Calculated properties

crystal, space group, system, functional, result, observed
InAl2BAs4, R3m, -, DFT-LDA, min. optical phonon freq. at Γ (imag. as negative) 41.81 cm⁻¹, -
ordered YGa0.5Al0.5O3, P-6m2, -, DFT (PBEsol), min. optical phonon freq. at Γ (imag. as negative) 106.3 cm⁻¹, -
cubic CsO4Cl, F-43m, "+1% uniaxial strain along [110], other dimensions held", DFT (PBE), min. optical phonon freq. at Γ (imag. as negative) 15.44 cm⁻¹; mean electronic dielectric constant ε_∞ 2.078; long-wavelength refractive index n_∞ averaged over polarisation directions 1.441, unstrained CsO4Cl (Pnma): refractive index 1.479 (at 589 nm)
AgCuCoSn, F-43m, -, MACE-MPA-0 (machine-learned potential), min. optical phonon freq. at Γ (imag. as negative) 110.6 cm⁻¹, -